First-principles data

According to r²SCAN on r²SCAN+rVV10 geometries, the reaction Si-C + CH3OH → Si-OCH3 + H-C of one molecule with one Si-C bond in carbon-bridged OSG (SiCOH) with bridging CH₂:O = 1:3 (model Si₃₂C₁₆O₄₈H₃₂) (at one 1.86 Å bond picked for a low transition state, with the attacked Si bonded to 3 O and 1 C, and the leaving C to 2 H and 2 Si at angles of 110°, 110° and 112° to the bond) (remark: not checked against measurements; the glass is a bond-switching model) has an energy of the molecule beside the bond before it reacts (relative to the free gas and the empty glass) of -0.18 eV.
According to rev-vdW-DF2, TaI5 adsorbed on Si-terminated TaSi2(10-12) precovered with 3.9 N(CH3)2 per nm² (1.53 nm² cell) (remark: a rough estimate, and no saddle) has an energy to press the molecule through the layer, relative to the gas of 1.43 eV.
According to optB88-vdW//rev-vdW-DF2, Ni(EtCp)2 adsorbed on Ni/Si-terminated NiSi(010) (axes b < a < c) (remark: the same calculation in rev-vdW-DF2 missed its lab check) has an adsorption energy (negative if bound) of -2.43 eV and a formation energy (against Ni(s), CH4(g) and H2(g)) of 12.62 eV.
According to harmonic transition-state theory on rev-vdW-DF2, SiH₃SiH₂* → SiH₃* + SiH₂* on the Si-terminated HfSi(210) surface (b < c < a) (remark: this method missed its lab check on barriers; an adsorbate has partly split) has a log10 of the forward rate constant in s⁻¹ (200 °C) of 4.7, a log10 of the forward rate constant in s⁻¹ (300 °C) of 6.2 and a log10 of the forward rate constant in s⁻¹ (400 °C) of 7.2.
According to LAK on r²SCAN geometries, an O atom (bonded to 1 Ga and 3 Zn at 1.82 to 2.25 Å) in amorphous Ga-Zn oxide (Ga:Zn = 1:1) (defect-free, quenched sample 7) (remark: such values missed their lab check; a learned potential made the glass) has a quadrupole coupling C_Q of ¹⁷O of -3.33 MHz.
According to DFT (r2SCAN), a Zn atom (bonded to 4 O; 3.36 Å from the defect) (the higher in coupling of 2 such) at an O vacancy holding one H (charge +1; as H on metal; the missing O was bonded to 1 Ga and 3 Zn; nearest metals Ga at 1.7 Å, Zn at 2.2 Å, Zn at 2.3 Å, Zn at 2.6 Å and Zn at 3.4 Å) in amorphous Ga-Zn-O with Ga:Zn = 1:2 (remark: such values missed their lab check; a learned potential made the glass) has a quadrupole coupling C_Q of ⁶⁷Zn of 22.0 MHz and a field-gradient asymmetry η of 0.39.
At the ωB97M-V//r²SCAN+rVV10 level, the reaction Ca* + CO(g) → Ca(CO)* at a top Ca atom (originally bonded to 7 F) on CaF2(111) (1.52 nm² cell) (remark: not checked against measurements) shows a reaction energy of the ligand's uptake of -0.22 eV.
At the RPBE on r²SCAN geometries level, vacancy-mediated migration of Y in ScAl (space group Pm3̄m) (on Sc's site, paired with a vacancy of Sc, rich limits set by the pure elements or spontaneous vacancies, ignoring other compounds) (remark: the same calculation in r2SCAN missed its lab check; the whole cell distorts, so it may depend on the cell's size; an upper bound; diffusion in real samples may be far faster) shows an activation energy of diffusion with equilibrium vacancies (Sc-rich) of 2.37 eV and an activation energy of diffusion with equilibrium vacancies (Al-rich) of 1.50 eV.
At the ωB97X-D3(BJ) level, the transition state of the gas-phase ligand exchange Ir(hfac)(CO)2 + SiH2Cl2 → IrCl(CO)2 + SiH2ClOC(CF3)(CHC(CF3)(O)) (singlet path; hfac: hexafluoroacetylacetonate) shows a Ir-O distance (breaking bond) of 2.13 Å, a Ir-O Mayer bond order (breaking bond) of 0.30, a Si-Cl distance (breaking bond) of 2.37 Å, a Si-Cl Mayer bond order (breaking bond) of 0.64, a Ir-Cl distance (forming bond) of 2.37 Å and a Ir-Cl Mayer bond order (forming bond) of 0.52.
According to DFT (r2SCAN), an As–As bonded As dangling bond with two further Ga back-bonds, close to the Al₂O₃-on-As-terminated GaAs(001) interface (1.6 Å into the GaAs from interface 2, the lower As-terminated (001) face of GaAs against Al2O3, total charge 0, reaction: As-H + H′2 → As-H′ + HH′) (remark: one path at one site in one model; an end point may not be fully relaxed; the path dips below its end; not checked against measurements) has an energy of the final state relative to the neutral passivated site alone and H2 in the gas of 0.24 eV.
According to DFT (r2SCAN), a Ga atom (neighbours O at 1.84, 1.87, 1.88 and 1.90 Å; nearest metal Ga at 2.96 Å) in amorphous indium gallium zinc oxide with an atomic ratio of In:Ga:Zn = 2:3:1 (defect-free, quenched sample 4) (remark: not checked against measurements; a learned potential made the glass) has an initial-state Ga 1s binding-energy shift (relative to its element's mean in the defect-free film) of 0.39 eV.
According to DD-r²SCAN, Hf on Ge's site next to a vacancy of Ge in alpha-quartz GeO2 (space group P3121) (in its lowest form at each charge) (remark: depends on the cell's size; not checked against measurements) has a relaxation volume (charge -1, Fermi level at the valence band top) of 1.1 Å³ and a relaxation volume (charge -1, Fermi level at the conduction band bottom) of -6.4 Å³.
At the DFT (r2SCAN) level, Hg on Zn's site at the threading edge (a-type) dislocation in ZnO (space group P63mc) (Burgers vector 1/3⟨11-20⟩, line along [0001], glide plane (1-100), core structure: 8 ring, one defect per 10.4 Å of line) shows a distance from Hg to its nearest atom (at the core, charge 0) of 2.29 Å, a Löwdin charge of Hg (at the core, charge 0) of 1.26 e, a distance of its best site from the core's centre (charge 0) of 2.2 Å and an excess Voronoi volume of its best site in the clean core (charge 0) of 3.1 %.
According to PBEsol on HSE06 geometries, the Mg_In–Mo_In pair in cubic indium(III) oxide (charge +1, spin 1/2, on the In site with 6 O at a mean 2.18 Å and the In site with 6 O at a mean 2.19 Å, about C1 symmetry, nucleus: Mg with 5 O at 2.04 to 2.18 Å, part of the defect, 3.45 Å from the atom with the most spin) has a quadrupole coupling eQVzz/h of ²⁵Mg of 7.71 MHz and a net spin on the atom (in its Voronoi cell) of 0.001 electrons.
According to DFT (r2SCAN), cleavage through a sheet of Ir on Co sites in the (111) plane of CoSi2 (space group Fm-3m) (fluorite-type structure, 2.05 Ir per nm² or 1 per 4 primitive cells of the plane, neutral cell, cut between atomic planes 1.53 Å apart, with Si outermost on both sides, with Ir in the crystal before cleaving) has a Bader charge of Ir of -2.59 e, a shortest Ir-Si distance of 2.417 Å and an expansion normal to the sheet of 0.07 Å.
According to LAK on r²SCAN geometries, a Ga atom (bonded to 4 O; to 5 O without the defect; 2.28 Å from the defect) at an O vacancy (charge +2; the missing O was bonded to 3 Ga and 1 Zn; nearest metals Ga at 1.9 Å, Ga at 2.3 Å, Zn at 2.5 Å, Ga at 2.8 Å and Ga at 3.0 Å) in amorphous Ga-Zn-O with Ga:Zn = 5:1 (remark: such values missed their lab check; a learned potential made the glass; includes a lasting rearrangement of the glass) has a quadrupole coupling C_Q of ⁷¹Ga of -24.3 MHz.